Relaxed structures from a DFT study of the etch step (*N)2SiF2 + HCl(g) → (*N)SiClF2 + *NH (HCl breaking the Si-N back bond; once the site has reacted with 1 HF; the site also has a dative bond to *NH2) on β-Si3N4(0001) with 6.0 NH2 and 6.0 NH per nm²

They can include metastable forms and reference structures, such as a clean host or a free molecule. Learned potentials proposed many of the starting structures, and made any amorphous part.

A slab (ClF2H45N68Si45), relaxed in r2SCAN+rVV10 with the first 60 atoms held:
161
Lattice="13.1581 0 0 -6.5791 11.3953 0 0 0 25" pbc="T T F"
H 10.907 0.976 6
H 6.859 1.361 6
H 1.971 1.461 6
H 4.328 4.775 6
H 0.28 5.159 6
H 8.55 5.26 6
H -2.251 8.573 6
H 6.859 8.958 6
H 1.971 9.058 6
H 4.546 1.866 6.36
H -0.657 2.727 6.36
H 9.269 3.005 6.359
H -2.033 5.664 6.36
H 5.922 6.525 6.36
H 2.689 6.803 6.359
H 4.546 9.463 6.36
H -0.657 10.323 6.36
H -3.89 10.602 6.359
N 8.772 0 7.197
Si 10.487 0.212 7.197
Si 7.731 1.379 7.197
Si 1.52 2.207 7.197
N -0.203 2.392 7.197
N 4.609 2.426 7.197
N 8.752 2.779 7.197
N 2.193 3.798 7.197
Si 3.908 4.011 7.197
Si 1.152 5.177 7.197
Si 8.099 6.006 7.197
N -1.97 6.225 7.197
N 6.376 6.191 7.197
N 2.173 6.577 7.197
N -4.386 7.597 7.197
Si -2.672 7.809 7.197
Si 7.731 8.975 7.197
Si 1.52 9.804 7.197
N -0.203 9.989 7.197
N 4.609 10.023 7.197
N -4.406 10.375 7.197
N 4.386 0 8.649
N 10.985 1.02 8.649
N 1.97 1.372 8.649
N 6.783 1.406 8.649
Si 5.059 1.591 8.649
Si -1.152 2.42 8.649
Si 9.251 3.586 8.649
N -2.193 3.799 8.649
N 4.406 4.818 8.649
N 0.203 5.205 8.649
N 8.549 5.171 8.649
Si -1.52 5.389 8.649
Si 5.427 6.218 8.649
Si 2.672 7.384 8.649
N 4.386 7.597 8.649
N -2.173 8.617 8.649
N 1.97 8.969 8.649
N 6.782 9.003 8.649
Si 5.059 9.188 8.649
Si -1.152 10.017 8.649
Si -3.908 11.183 8.649
Si 10.493 0.192 10.094
Si 7.747 1.372 10.092
Si 1.515 2.192 10.142
N -0.217 2.396 10.084
N 4.631 2.423 10.094
N 8.768 2.779 10.093
N 2.196 3.785 10.119
Si 3.911 4.003 10.104
Si 1.164 5.169 10.096
Si 8.084 6.011 10.102
N -1.951 6.217 10.097
N 6.36 6.201 10.099
N 2.169 6.585 10.09
N -4.384 7.602 10.131
Si -2.661 7.802 10.107
Si 7.745 8.995 10.092
Si 1.499 9.796 10.102
N -0.223 9.987 10.098
N 4.623 10.008 10.1
N -4.398 10.397 10.103
N 2.203 11.381 10.116
N 6.822 1.37 11.541
Si -1.195 2.417 11.489
Si 9.241 3.607 11.542
N 4.379 4.832 11.545
N 4.391 0.026 11.645
N 11.001 0.987 11.561
N 1.902 1.375 11.616
Si 5.111 1.607 11.552
N -2.197 3.806 11.625
N 0.225 5.161 11.554
N 8.539 5.18 11.551
Si -1.488 5.389 11.553
Si 5.405 6.209 11.557
Si 2.648 7.382 11.557
N 4.367 7.597 11.646
N -2.169 8.601 11.563
N 1.939 8.96 11.556
N 6.787 9.001 11.551
Si 5.063 9.167 11.551
Si -1.177 10.019 11.56
Si -3.914 11.233 11.571
N -0.2 2.41 12.936
N 4.775 2.561 12.922
N 8.77 2.703 12.912
N -1.999 6.245 12.937
N 6.421 6.227 12.925
N 2.156 6.502 12.941
Si 7.788 8.922 12.945
N -4.405 10.297 12.917
Si 10.452 0.196 13.011
Si 7.729 1.353 13.016
Si 3.935 4.036 13.03
Si 1.181 5.102 13.012
Si 8.104 5.979 13.031
Si -2.662 7.819 13.034
Si 1.509 9.786 13.017
N -0.179 10.001 12.95
N 4.561 10.011 12.975
N 2.182 11.371 13.139
N 2.229 3.742 13.159
N 8.784 7.565 13.179
Si 1.648 2.117 13.272
H -0.381 3.281 13.47
H -0.679 1.732 13.574
H -2.375 5.614 13.642
H 2.922 6.454 13.617
H 3.986 9.383 13.551
H 4.524 1.941 13.682
H -3.741 10.385 13.679
H -0.536 10.644 13.654
H 9.178 3.077 13.758
H 5.987 6.509 13.802
F 2.862 1.185 13.909
H 5.905 9.611 14.154
N 11.12 0.957 14.418
N 0.145 4.953 14.381
N 8.615 5.124 14.447
N 2.119 8.974 14.409
N 6.807 1.309 14.469
N 4.252 4.924 14.459
N -2.256 8.69 14.46
N 6.792 9.158 14.454
H 8.013 4.332 14.647
H -0.493 5.696 14.615
H 1.85 8.016 14.577
H 6.235 2.098 14.728
H -1.284 8.876 14.652
F 1.022 2.01 14.839
H 10.66 1.745 14.851
H 5.145 5.192 14.853
H 11.486 0.351 15.137
H 6.587 8.286 15.057
H 7.289 9.812 15.055
H 0.542 4.504 15.194
H 3.595 4.76 15.209
H 8.484 5.747 15.244
H 7.29 0.929 15.271
H -2.744 8.387 15.292
H 2.15 9.509 15.265
Cl 6.355 6.811 16.217

A slab (F2H44N68Si45), relaxed in r2SCAN+rVV10 with the first 60 atoms held:
159
Lattice="13.1581 0 0 -6.5791 11.3953 0 0 0 25" pbc="T T F"
H 10.907 0.976 6
H 6.859 1.361 6
H 1.971 1.461 6
H 4.328 4.775 6
H 0.28 5.159 6
H 8.55 5.26 6
H -2.251 8.573 6
H 6.859 8.958 6
H 1.971 9.058 6
H 4.546 1.866 6.36
H -0.657 2.727 6.36
H 9.269 3.005 6.359
H -2.033 5.664 6.36
H 5.922 6.525 6.36
H 2.689 6.803 6.359
H 4.546 9.463 6.36
H -0.657 10.323 6.36
H -3.89 10.602 6.359
N 8.772 0 7.197
Si 10.487 0.212 7.197
Si 7.731 1.379 7.197
Si 1.52 2.207 7.197
N -0.203 2.392 7.197
N 4.609 2.426 7.197
N 8.752 2.779 7.197
N 2.193 3.798 7.197
Si 3.908 4.011 7.197
Si 1.152 5.177 7.197
Si 8.099 6.006 7.197
N -1.97 6.225 7.197
N 6.376 6.191 7.197
N 2.173 6.577 7.197
N -4.386 7.597 7.197
Si -2.672 7.809 7.197
Si 7.731 8.975 7.197
Si 1.52 9.804 7.197
N -0.203 9.989 7.197
N 4.609 10.023 7.197
N -4.406 10.375 7.197
N 4.386 0 8.649
N 10.985 1.02 8.649
N 1.97 1.372 8.649
N 6.783 1.406 8.649
Si 5.059 1.591 8.649
Si -1.152 2.42 8.649
Si 9.251 3.586 8.649
N -2.193 3.799 8.649
N 4.406 4.818 8.649
N 0.203 5.205 8.649
N 8.549 5.171 8.649
Si -1.52 5.389 8.649
Si 5.427 6.218 8.649
Si 2.672 7.384 8.649
N 4.386 7.597 8.649
N -2.173 8.617 8.649
N 1.97 8.969 8.649
N 6.782 9.003 8.649
Si 5.059 9.188 8.649
Si -1.152 10.017 8.649
Si -3.908 11.183 8.649
Si 10.494 0.19 10.094
Si 7.744 1.373 10.093
Si 1.515 2.191 10.145
N -0.217 2.4 10.084
N 4.627 2.421 10.093
N 8.765 2.781 10.094
N 2.195 3.787 10.122
Si 3.91 4.001 10.098
Si 1.165 5.172 10.096
Si 8.085 6.015 10.097
N -1.95 6.22 10.095
N 6.361 6.193 10.092
N 2.171 6.587 10.093
N -4.383 7.6 10.126
Si -2.664 7.804 10.104
Si 7.742 8.995 10.103
Si 1.499 9.797 10.102
N -0.224 9.99 10.099
N 4.624 10.008 10.098
N -4.401 10.401 10.107
N 2.201 11.383 10.12
N 6.814 1.376 11.542
Si -1.201 2.421 11.484
Si 9.238 3.609 11.541
N 4.383 4.831 11.536
N 8.533 5.179 11.55
Si 5.41 6.21 11.548
N 10.99 0.998 11.558
N 1.904 1.385 11.626
Si 5.099 1.601 11.551
N -2.2 3.812 11.629
N 0.225 5.166 11.556
Si -1.49 5.396 11.551
Si 2.658 7.389 11.558
N -2.176 8.608 11.558
N 1.944 8.964 11.556
N 6.79 8.984 11.551
Si 5.079 9.173 11.555
Si -1.181 10.022 11.56
Si -3.933 11.224 11.587
N 4.379 0.024 11.657
N 4.377 7.597 11.653
N -0.207 2.423 12.935
N 4.751 2.554 12.923
N 8.75 2.718 12.916
N 6.413 6.197 12.934
N -2.003 6.261 12.93
N 2.16 6.511 12.943
N -0.171 10.005 12.942
N 4.573 10.039 12.946
N -4.456 10.306 12.931
Si 10.456 0.196 13.01
Si 7.722 1.356 13.013
Si 3.925 4.039 13.007
Si 1.18 5.117 13.012
Si 8.105 6.001 13.012
Si -2.683 7.834 13.025
Si 7.715 8.935 13.019
Si 1.52 9.793 13.016
N 2.226 3.754 13.174
N 8.775 7.577 13.182
N 2.182 11.384 13.151
Si 1.632 2.128 13.278
H -0.389 3.301 13.456
H -0.706 1.764 13.576
H -2.359 5.624 13.637
H 2.919 6.47 13.624
H 6.077 6.871 13.622
H 4.13 9.399 13.607
H -0.533 10.641 13.649
H 4.454 1.925 13.66
H -3.865 10.468 13.738
H 9.202 3.057 13.754
F 2.832 1.195 13.943
N 11.105 0.962 14.425
N 0.14 4.977 14.382
N 4.3 4.956 14.427
N 8.617 5.147 14.446
N -2.238 8.694 14.448
N 6.713 8.821 14.427
N 2.102 8.979 14.422
N 6.794 1.311 14.465
H 5.268 5.17 14.617
H -0.49 5.729 14.611
H 1.798 8.03 14.585
H -1.261 8.866 14.629
H 6.044 9.561 14.572
H 6.183 2.077 14.699
H 8.029 4.37 14.718
H 10.594 1.661 14.94
F 1.003 2.066 14.855
H 11.674 0.41 15.049
H 0.53 4.518 15.193
H 8.717 5.773 15.235
H 7.266 0.936 15.275
H 3.813 4.646 15.256
H -2.743 8.456 15.289
H 7.224 8.625 15.276
H 2.097 9.527 15.271

A slab (ClF2H45N68Si45), relaxed in r2SCAN+rVV10 with the first 60 atoms held:
161
Lattice="13.1581 0 0 -6.5791 11.3953 0 0 0 25" pbc="T T F"
H 10.907 0.976 6
H 6.859 1.361 6
H 1.971 1.461 6
H 4.328 4.775 6
H 0.28 5.159 6
H 8.55 5.26 6
H -2.251 8.573 6
H 6.859 8.958 6
H 1.971 9.058 6
H 4.546 1.866 6.36
H -0.657 2.727 6.36
H 9.269 3.005 6.359
H -2.033 5.664 6.36
H 5.922 6.525 6.36
H 2.689 6.803 6.359
H 4.546 9.463 6.36
H -0.657 10.323 6.36
H -3.89 10.602 6.359
N 8.772 0 7.197
Si 10.487 0.212 7.197
Si 7.731 1.379 7.197
Si 1.52 2.207 7.197
N -0.203 2.392 7.197
N 4.609 2.426 7.197
N 8.752 2.779 7.197
N 2.193 3.798 7.197
Si 3.908 4.011 7.197
Si 1.152 5.177 7.197
Si 8.099 6.006 7.197
N -1.97 6.225 7.197
N 6.376 6.191 7.197
N 2.173 6.577 7.197
N -4.386 7.597 7.197
Si -2.672 7.809 7.197
Si 7.731 8.975 7.197
Si 1.52 9.804 7.197
N -0.203 9.989 7.197
N 4.609 10.023 7.197
N -4.406 10.375 7.197
N 4.386 0 8.649
N 10.985 1.02 8.649
N 1.97 1.372 8.649
N 6.783 1.406 8.649
Si 5.059 1.591 8.649
Si -1.152 2.42 8.649
Si 9.251 3.586 8.649
N -2.193 3.799 8.649
N 4.406 4.818 8.649
N 0.203 5.205 8.649
N 8.549 5.171 8.649
Si -1.52 5.389 8.649
Si 5.427 6.218 8.649
Si 2.672 7.384 8.649
N 4.386 7.597 8.649
N -2.173 8.617 8.649
N 1.97 8.969 8.649
N 6.782 9.003 8.649
Si 5.059 9.188 8.649
Si -1.152 10.017 8.649
Si -3.908 11.183 8.649
Si 10.489 0.192 10.091
Si 7.743 1.372 10.092
Si 1.516 2.193 10.141
N -0.215 2.395 10.082
N 4.628 2.422 10.093
N 8.769 2.778 10.096
N 2.199 3.786 10.115
Si 3.913 4.003 10.104
Si 1.167 5.168 10.094
Si 8.089 6.008 10.106
N -1.953 6.222 10.096
N 6.363 6.197 10.103
N 2.172 6.585 10.091
N -4.387 7.602 10.126
Si -2.665 7.807 10.104
Si 7.743 8.995 10.091
Si 1.498 9.796 10.1
N -0.224 9.985 10.098
N 4.621 10.008 10.1
N -4.402 10.399 10.104
N 2.201 11.38 10.111
N 6.811 1.349 11.532
Si 5.106 1.602 11.548
Si -1.197 2.417 11.483
N 4.381 4.833 11.545
Si -1.486 5.386 11.541
N 4.382 0.025 11.647
N 10.991 0.994 11.556
N 1.898 1.381 11.617
Si 9.242 3.595 11.557
N -2.192 3.807 11.611
N 0.228 5.153 11.554
N 8.555 5.183 11.56
Si 5.413 6.207 11.565
Si 2.653 7.384 11.557
N -2.181 8.611 11.558
N 1.941 8.96 11.553
N 6.783 9.003 11.55
Si 5.061 9.173 11.554
Si -1.18 10.023 11.558
Si -3.921 11.237 11.572
N 4.374 7.596 11.656
N -0.206 2.407 12.938
N 4.765 2.556 12.917
N 8.769 2.713 12.938
N 6.43 6.212 12.941
N -1.975 6.267 12.919
N 2.154 6.513 12.944
Si 7.785 8.93 12.94
N -4.422 10.313 12.924
Si 10.443 0.209 13.009
Si 7.727 1.366 13.006
Si 3.933 4.034 13.025
Si 1.188 5.11 13.006
Si 8.118 5.989 13.035
Si -2.66 7.829 13.031
Si 1.505 9.792 13.01
N -0.186 9.995 12.952
N 4.561 10.024 12.977
N 2.226 3.748 13.14
N 2.175 11.376 13.119
N -4.37 7.581 13.153
Si 1.643 2.129 13.271
H -0.412 3.269 13.465
H -0.69 1.727 13.577
H 2.923 6.454 13.616
H 3.982 9.398 13.553
H -0.526 10.663 13.643
H 4.538 1.94 13.688
H 8.679 3.366 13.733
H -3.763 10.41 13.689
H -1.935 5.696 13.751
H 5.988 6.51 13.809
F 2.838 1.19 13.922
H 5.9 9.604 14.157
N 11.092 1.001 14.406
N 0.173 4.998 14.412
N 2.125 8.99 14.405
N 6.791 1.307 14.455
N 4.233 4.922 14.456
N 8.509 5.078 14.46
N -2.253 8.665 14.471
N 6.785 9.141 14.454
H 1.874 8.028 14.575
H 6.268 2.131 14.713
H -1.294 8.904 14.667
H 10.586 1.804 14.755
H -0.224 5.851 14.78
F 1.024 2.083 14.851
H 5.121 5.19 14.858
H 9.399 5.318 14.878
H 6.571 8.269 15.043
H 7.28 9.786 15.067
H 11.383 0.416 15.177
H 0.571 4.439 15.157
H 3.574 4.746 15.201
H 7.805 5.283 15.175
H 7.317 0.97 15.25
H -2.77 8.417 15.302
H 2.144 9.529 15.259
Cl 6.287 6.778 16.22

A slab (F2H44N68Si45), relaxed in r2SCAN+rVV10 with the first 60 atoms held:
159
Lattice="13.1581 0 0 -6.5791 11.3953 0 0 0 25" pbc="T T F"
H 10.907 0.976 6
H 6.859 1.361 6
H 1.971 1.461 6
H 4.328 4.775 6
H 0.28 5.159 6
H 8.55 5.26 6
H -2.251 8.573 6
H 6.859 8.958 6
H 1.971 9.058 6
H 4.546 1.866 6.36
H -0.657 2.727 6.36
H 9.269 3.005 6.359
H -2.033 5.664 6.36
H 5.922 6.525 6.36
H 2.689 6.803 6.359
H 4.546 9.463 6.36
H -0.657 10.323 6.36
H -3.89 10.602 6.359
N 8.772 0 7.197
Si 10.487 0.212 7.197
Si 7.731 1.379 7.197
Si 1.52 2.207 7.197
N -0.203 2.392 7.197
N 4.609 2.426 7.197
N 8.752 2.779 7.197
N 2.193 3.798 7.197
Si 3.908 4.011 7.197
Si 1.152 5.177 7.197
Si 8.099 6.006 7.197
N -1.97 6.225 7.197
N 6.376 6.191 7.197
N 2.173 6.577 7.197
N -4.386 7.597 7.197
Si -2.672 7.809 7.197
Si 7.731 8.975 7.197
Si 1.52 9.804 7.197
N -0.203 9.989 7.197
N 4.609 10.023 7.197
N -4.406 10.375 7.197
N 4.386 0 8.649
N 10.985 1.02 8.649
N 1.97 1.372 8.649
N 6.783 1.406 8.649
Si 5.059 1.591 8.649
Si -1.152 2.42 8.649
Si 9.251 3.586 8.649
N -2.193 3.799 8.649
N 4.406 4.818 8.649
N 0.203 5.205 8.649
N 8.549 5.171 8.649
Si -1.52 5.389 8.649
Si 5.427 6.218 8.649
Si 2.672 7.384 8.649
N 4.386 7.597 8.649
N -2.173 8.617 8.649
N 1.97 8.969 8.649
N 6.782 9.003 8.649
Si 5.059 9.188 8.649
Si -1.152 10.017 8.649
Si -3.908 11.183 8.649
Si 10.493 0.191 10.094
Si 7.744 1.373 10.092
Si 1.516 2.192 10.145
N -0.216 2.399 10.083
N 4.628 2.422 10.093
N 8.765 2.781 10.095
N 2.196 3.787 10.122
Si 3.91 4.002 10.098
Si 1.166 5.172 10.096
Si 8.085 6.015 10.097
N -1.949 6.222 10.094
N 6.361 6.192 10.093
N 2.172 6.587 10.094
N -4.384 7.6 10.118
Si -2.665 7.806 10.105
Si 7.741 8.991 10.101
Si 1.498 9.797 10.102
N -0.225 9.989 10.099
N 4.623 10.008 10.098
N -4.4 10.399 10.111
N 2.201 11.383 10.117
N 6.815 1.373 11.54
Si 5.102 1.604 11.55
Si -1.202 2.425 11.481
Si 9.238 3.611 11.543
N 4.38 4.834 11.536
N 8.535 5.182 11.55
Si -1.489 5.398 11.548
Si 5.411 6.211 11.55
N 6.788 8.977 11.546
N 10.99 1.002 11.555
N 1.908 1.387 11.628
N -2.2 3.816 11.623
N 0.227 5.164 11.556
Si 2.659 7.39 11.558
N -2.182 8.611 11.559
N 1.943 8.964 11.556
Si 5.078 9.176 11.556
Si -1.182 10.019 11.561
Si -3.929 11.225 11.586
N 4.381 0.026 11.658
N 4.377 7.599 11.657
N -0.208 2.432 12.931
N 4.756 2.56 12.92
N 8.75 2.723 12.919
N 6.413 6.186 12.938
N -1.99 6.267 12.925
N 2.158 6.514 12.944
N -0.17 10.012 12.944
N 4.579 10.047 12.949
N -4.468 10.314 12.935
Si 10.457 0.204 13.009
Si 7.726 1.362 13.011
Si 3.925 4.043 13.009
Si 1.178 5.121 13.015
Si 8.109 6.007 13.012
Si -2.685 7.827 13.035
Si 7.709 8.935 13.016
Si 1.523 9.797 13.013
N 2.183 11.387 13.145
N 2.226 3.758 13.178
N 8.77 7.586 13.151
Si 1.63 2.135 13.272
H -0.396 3.306 13.453
H -0.705 1.768 13.571
H 2.914 6.479 13.629
H 6.072 6.854 13.63
H 4.135 9.408 13.61
H -0.514 10.671 13.639
H 4.478 1.935 13.667
H -2.286 5.638 13.663
H 9.103 3.145 13.768
H -4.095 10.681 13.798
F 2.842 1.202 13.943
N 11.103 0.982 14.417
N 0.143 4.986 14.39
N 4.297 4.955 14.432
N 6.725 8.829 14.432
N 2.107 8.985 14.421
N 6.793 1.311 14.464
N 8.624 5.169 14.452
N -2.182 8.493 14.537
H 5.262 5.165 14.633
H -0.46 5.755 14.642
H 1.793 8.04 14.588
H -1.222 8.81 14.567
H 6.053 9.56 14.599
H 6.202 2.092 14.7
F 1.001 2.043 14.846
H 7.981 4.479 14.818
H 10.597 1.711 14.896
H -2.776 9.183 14.973
H 11.629 0.427 15.074
H 0.541 4.522 15.193
H 8.886 5.806 15.194
H 7.285 0.955 15.271
H 3.796 4.655 15.256
H 7.222 8.576 15.275
H 2.088 9.536 15.268

A slab (ClF2H45N68Si45), relaxed in r2SCAN+rVV10 with the first 60 atoms held:
161
Lattice="13.1581 0 0 -6.5791 11.3953 0 0 0 25" pbc="T T F"
H 10.907 0.976 6
H 6.859 1.361 6
H 1.971 1.461 6
H 4.328 4.775 6
H 0.28 5.159 6
H 8.55 5.26 6
H -2.251 8.573 6
H 6.859 8.958 6
H 1.971 9.058 6
H 4.546 1.866 6.36
H -0.657 2.727 6.36
H 9.269 3.005 6.359
H -2.033 5.664 6.36
H 5.922 6.525 6.36
H 2.689 6.803 6.359
H 4.546 9.463 6.36
H -0.657 10.323 6.36
H -3.89 10.602 6.359
N 8.772 0 7.197
Si 10.487 0.212 7.197
Si 7.731 1.379 7.197
Si 1.52 2.207 7.197
N -0.203 2.392 7.197
N 4.609 2.426 7.197
N 8.752 2.779 7.197
N 2.193 3.798 7.197
Si 3.908 4.011 7.197
Si 1.152 5.177 7.197
Si 8.099 6.006 7.197
N -1.97 6.225 7.197
N 6.376 6.191 7.197
N 2.173 6.577 7.197
N -4.386 7.597 7.197
Si -2.672 7.809 7.197
Si 7.731 8.975 7.197
Si 1.52 9.804 7.197
N -0.203 9.989 7.197
N 4.609 10.023 7.197
N -4.406 10.375 7.197
N 4.386 0 8.649
N 10.985 1.02 8.649
N 1.97 1.372 8.649
N 6.783 1.406 8.649
Si 5.059 1.591 8.649
Si -1.152 2.42 8.649
Si 9.251 3.586 8.649
N -2.193 3.799 8.649
N 4.406 4.818 8.649
N 0.203 5.205 8.649
N 8.549 5.171 8.649
Si -1.52 5.389 8.649
Si 5.427 6.218 8.649
Si 2.672 7.384 8.649
N 4.386 7.597 8.649
N -2.173 8.617 8.649
N 1.97 8.969 8.649
N 6.782 9.003 8.649
Si 5.059 9.188 8.649
Si -1.152 10.017 8.649
Si -3.908 11.183 8.649
Si 10.492 0.194 10.093
Si 7.744 1.372 10.093
Si 1.515 2.19 10.144
N -0.216 2.399 10.083
N 4.63 2.42 10.096
N 8.767 2.778 10.093
N 2.196 3.785 10.12
Si 3.91 4 10.1
Si 1.164 5.169 10.096
Si 8.09 6.013 10.099
N -1.948 6.218 10.097
N 6.363 6.2 10.098
N 2.172 6.584 10.092
N -4.382 7.602 10.113
Si -2.66 7.803 10.106
Si 7.747 8.993 10.086
Si 1.498 9.798 10.101
N -0.224 9.991 10.1
N 4.621 10.009 10.097
N -4.402 10.401 10.11
N 2.202 11.382 10.115
N 6.817 1.365 11.542
Si -1.196 2.421 11.486
Si 9.24 3.607 11.542
N 4.376 4.835 11.541
N 8.542 5.18 11.546
Si 5.406 6.213 11.546
N 6.781 8.983 11.534
N 10.996 0.995 11.557
N 1.903 1.383 11.624
Si 5.105 1.597 11.552
N -2.197 3.81 11.626
N 0.229 5.163 11.558
Si -1.489 5.394 11.556
Si 2.651 7.388 11.555
N -2.175 8.604 11.558
N 1.944 8.963 11.554
Si 5.065 9.178 11.553
Si -1.18 10.015 11.564
Si -3.931 11.228 11.591
N 4.379 0.02 11.661
N 4.37 7.6 11.655
N -0.202 2.418 12.936
N 4.769 2.555 12.925
N 8.752 2.715 12.915
N 6.421 6.207 12.923
N -1.983 6.257 12.94
N 2.158 6.508 12.941
Si 7.77 8.905 12.932
N -0.174 9.987 12.948
N -4.466 10.31 12.945
Si 10.459 0.2 13.009
Si 7.726 1.351 13.017
Si 3.927 4.028 13.01
Si 1.176 5.113 13.019
Si 8.114 5.981 13.026
Si -2.663 7.828 13.039
Si 1.515 9.79 13.014
N 4.583 10.033 12.965
N 8.784 7.561 13.108
N 2.187 11.374 13.137
N 2.23 3.755 13.17
Si 1.639 2.125 13.279
H -0.388 3.29 13.464
H -0.688 1.745 13.577
H 2.889 6.53 13.647
H 4.063 9.409 13.587
H 4.484 1.929 13.67
H -2.336 5.632 13.66
H -3.811 10.387 13.719
H -0.552 10.589 13.675
H 9.126 3.116 13.765
H 5.891 6.279 13.782
F 2.849 1.194 13.922
N 11.109 0.984 14.414
N 0.155 4.969 14.395
N 2.116 8.978 14.42
N 6.81 1.295 14.471
N 4.345 4.908 14.458
N 8.609 5.174 14.464
H 5.943 8.425 14.456
N -2.311 8.693 14.466
N 6.807 8.958 14.487
H -0.487 5.704 14.646
H 1.756 8.053 14.61
H 6.198 2.051 14.731
H -1.354 8.855 14.736
H 6.554 9.917 14.707
H 10.625 1.764 14.836
F 1.017 2.047 14.847
H 8.036 4.398 14.768
H 5.277 4.766 14.827
H 11.479 0.391 15.142
H 0.532 4.481 15.195
H 3.683 4.741 15.206
H 8.684 5.843 15.241
H 7.274 0.895 15.272
H -2.899 8.449 15.264
H 7.413 8.531 15.307
H 2.102 9.542 15.26
Cl 8.385 7.68 16.619

A slab (ClF2H45N68Si45), relaxed in r2SCAN+rVV10 with the first 60 atoms held:
161
Lattice="13.1581 0 0 -6.5791 11.3953 0 0 0 25" pbc="T T F"
H 10.907 0.976 6
H 6.859 1.361 6
H 1.971 1.461 6
H 4.328 4.775 6
H 0.28 5.159 6
H 8.55 5.26 6
H -2.251 8.573 6
H 6.859 8.958 6
H 1.971 9.058 6
H 4.546 1.866 6.36
H -0.657 2.727 6.36
H 9.269 3.005 6.359
H -2.033 5.664 6.36
H 5.922 6.525 6.36
H 2.689 6.803 6.359
H 4.546 9.463 6.36
H -0.657 10.323 6.36
H -3.89 10.602 6.359
N 8.772 0 7.197
Si 10.487 0.212 7.197
Si 7.731 1.379 7.197
Si 1.52 2.207 7.197
N -0.203 2.392 7.197
N 4.609 2.426 7.197
N 8.752 2.779 7.197
N 2.193 3.798 7.197
Si 3.908 4.011 7.197
Si 1.152 5.177 7.197
Si 8.099 6.006 7.197
N -1.97 6.225 7.197
N 6.376 6.191 7.197
N 2.173 6.577 7.197
N -4.386 7.597 7.197
Si -2.672 7.809 7.197
Si 7.731 8.975 7.197
Si 1.52 9.804 7.197
N -0.203 9.989 7.197
N 4.609 10.023 7.197
N -4.406 10.375 7.197
N 4.386 0 8.649
N 10.985 1.02 8.649
N 1.97 1.372 8.649
N 6.783 1.406 8.649
Si 5.059 1.591 8.649
Si -1.152 2.42 8.649
Si 9.251 3.586 8.649
N -2.193 3.799 8.649
N 4.406 4.818 8.649
N 0.203 5.205 8.649
N 8.549 5.171 8.649
Si -1.52 5.389 8.649
Si 5.427 6.218 8.649
Si 2.672 7.384 8.649
N 4.386 7.597 8.649
N -2.173 8.617 8.649
N 1.97 8.969 8.649
N 6.782 9.003 8.649
Si 5.059 9.188 8.649
Si -1.152 10.017 8.649
Si -3.908 11.183 8.649
Si 10.49 0.187 10.093
Si 7.746 1.381 10.097
Si 1.517 2.188 10.148
N -0.214 2.4 10.086
N 4.628 2.417 10.097
N 8.767 2.786 10.098
N 2.196 3.787 10.124
Si 3.914 3.996 10.096
Si 1.168 5.168 10.083
Si 8.092 6.012 10.106
N -1.945 6.219 10.099
N 6.366 6.188 10.083
N 2.164 6.587 10.092
N -4.378 7.601 10.117
Si -2.662 7.807 10.11
Si 7.746 8.993 10.101
Si 1.492 9.803 10.1
N -0.229 9.992 10.101
N 4.623 10.008 10.092
N -4.401 10.406 10.111
N 2.197 11.385 10.116
Si -1.205 2.404 11.482
N 4.384 4.829 11.532
Si 5.41 6.215 11.528
Si 2.671 7.413 11.535
N 6.797 8.98 11.544
Si 5.089 9.171 11.544
N 10.992 0.985 11.554
N 1.909 1.401 11.64
N 6.821 1.391 11.551
Si 5.104 1.595 11.555
Si 9.235 3.612 11.557
N -2.192 3.801 11.622
N 0.224 5.16 11.562
N 8.533 5.182 11.564
Si -1.507 5.386 11.55
N 4.378 7.598 11.615
N -2.163 8.593 11.57
N 1.932 8.966 11.554
Si -1.182 10.015 11.569
Si -3.937 11.229 11.595
N 4.379 0.021 11.664
N -0.215 2.368 12.947
N 4.73 2.541 12.927
N 8.783 2.715 12.934
Si 1.25 5.138 12.929
N -1.969 6.243 12.948
N 6.388 6.212 12.909
N 2.199 6.533 12.934
N 4.561 10.008 12.928
N -4.468 10.306 12.932
Si 10.476 0.176 13.015
Si 7.746 1.365 13.021
Si 3.953 4.045 13.009
Si -2.681 7.813 13.044
Si 7.719 8.918 13.019
Si 1.527 9.803 13.017
N -0.167 10.022 12.952
Si 8.073 5.997 13.052
N 2.234 3.783 13.175
N 8.782 7.565 13.151
N 2.196 11.385 13.15
Si 1.623 2.159 13.295
H -0.652 1.576 13.52
H -0.562 3.106 13.569
H 2.982 6.464 13.589
H 6.042 6.861 13.614
H 4.144 9.367 13.601
H -0.485 10.725 13.619
H 4.452 1.917 13.675
H -2.235 5.612 13.706
H 9.308 2.984 13.763
H -3.96 10.546 13.772
F 2.784 1.196 13.971
N 11.218 0.877 14.398
N 4.313 4.956 14.436
H -0.212 6.264 14.434
N 6.732 8.798 14.425
N 2.117 8.991 14.423
N 6.791 1.297 14.46
N 0.287 5.37 14.49
N -2.187 8.557 14.499
H 7.852 4.319 14.646
H 5.281 5.184 14.618
N 8.287 5.227 14.556
H 1.832 8.041 14.596
H -1.33 9.077 14.567
H 6.209 2.09 14.683
H 6.103 9.549 14.658
H -0.469 4.685 14.806
H 10.946 1.748 14.852
F 1.031 2.239 14.876
H 9.185 5.187 15.024
H 11.601 0.239 15.079
H 7.177 8.403 15.241
H -2.856 8.774 15.218
H 7.317 1.005 15.274
H 3.873 4.579 15.266
H 0.957 5.399 15.257
H 2.109 9.543 15.269
Cl -2.093 3.873 15.46
